DFT results

crystal, symmetry, case, theory, remark, result
CaNi4Sb2, P42/mnm, -, MACE-MPA-0 (machine-learned potential), -, "elastic stiffness c44 50.92 GPa; isotropic Poisson ratio (VRH) 0.341; longitudinal sound velocity vl (polycrystalline) 4.567 km s⁻¹; speed of sound (shear waves, polycrystal) 2.241 km s⁻¹; θD^el 294.8 K"
HfZr3O8, P422, -, TM, -, hole effective mass mh* harmonically averaged over directions 1.320 m0
SrMg5P4, P-3m1, -, DFT (LDA), -, calculated Eg 1.13 eV
ordered Mg0.5Zn2.5Au, C2/m, -, hybrid DFT (HSE06), -, density of states within about 0.4 eV of the Fermi energy 0.242 states/eV per atom
SrCa2Mg9, R-3m, "Y substituting for Ca, 1 in 8", DFT-PBEsol, -, density of states within about 0.4 eV of the Fermi energy 0.641 states/eV per atom
YWO4, C2/c, "(010) surface, 10.9 Å film", DFT (LDA), -, E_vac − EF 3.75 eV
MgNiO3, Pnma, -, SevenNet-0 (machine-learned potential), -, wavenumber of the lowest-lying optical phonon at the Brillouin zone centre (negative if imaginary) 78.54 cm⁻¹
CaPdZn2Ge (100), Imm2, 6.2 Å slab, DFT (r2SCAN), doubtful: the cell's symmetry or starting geometry may have kept it from a lower structure, E_vac − EF 3.93 eV
Ti3Ta2Ge3, P63/mcm, "neutral C_i, 32-atom cell, μi = μi(pure element)", DFT-PBEsol, -, ΔEf -2.31 eV
CaZnIn, Pnma, "neutral V_In, 24-atom supercell", DFT-PBEsol, -, density of states within about 0.4 eV of the Fermi energy 0.467 states/eV per atom
CaAl2Se4, I422, -, DFT (r2SCAN), -, electron effective mass 0.41 m0
KMgCuS2, P2/c, "neutral Cu_Mg, 40-atom supercell", DFT (r2SCAN), -, mean radial shift ⟨Δr⟩ of the defect's first neighbours (negative if inward) -0.104 Å; maximum atomic displacement in the host lattice 0.273 Å
Mg4Zn3, P63/m, -, optPBE-vdW, -, density of states within about 0.4 eV of the Fermi energy 0.319 states/eV per atom
CaZn4Al2 (101), I4/mmm, 4.1 Å slab, optB86b-vdW, -, density of states within about 0.2 eV of the Fermi energy 0.557 states/eV per atom
Ca2NbN3 (001), C2/c, 10.5 Å slab, hybrid DFT (HSE06), -, calculated Eg 2.58 eV
Cu2Sb-type MnAlGe, P4/nmm, "(100) surface, 3.8 Å film", DFT-PBEsol, -, average nearest-neighbour interatomic distance 2.498 Å; extent of the slab's atomic coordinates along the surface normal 2.622 Å; shortest nearest-neighbor distance 2.492 Å
ScNbSi (100), I4/mmm, 3.8 Å slab, DFT (r2SCAN), -, surface energy 1.96 J/m^2
EuCrO3 (100), Pnma, 8.1 Å slab, hybrid DFT (HSE06), not the ground state, ionisation energy 5.65 eV
BeZn2STe2, P63mc, -, MACE-MPA-0 (machine-learned potential), -, arithmetic mean of the Voigt and Reuss shear moduli 20.55 GPa; VRH-averaged elastic modulus E 54.03 GPa; elastic stiffness c11 76.61 GPa; elastic stiffness c12 37.47 GPa; elastic stiffness c13 26.96 GPa; elastic stiffness c33 102.9 GPa
AuAsTe4, C2/m, -, MGGAC, -, density of states within about 0.2 eV of the Fermi energy 0.479 states/eV per atom
FeCo5Pt6, P4/mmm, -, HISS, doubtful: the cell isn't fully relaxed, density of states within about 0.4 eV of the Fermi energy 0.373 states/eV per atom; spin polarisation in the vicinity of the Fermi level -54.65 %; maximum local spin moment 3.538 μB
Lu2ZrO5 (010), Cmcm, 10.9 Å slab, rev-vdW-DF2, doubtful: it includes the strain energy of another functional's geometry, surface energy 1.34 J/m^2
FrCrSe2 (11-20), R3m, 7.7 Å slab, r²SCAN+SOC, -, maximum local spin moment 3.353 μB; highest atom-resolved orbital moment mL in absolute value 0.011 μB
WAl5, P6322, "Mo_Al (site 3 of 3), site fraction 1/30", DFT (r2SCAN), -, ΔE_sub 0.71 eV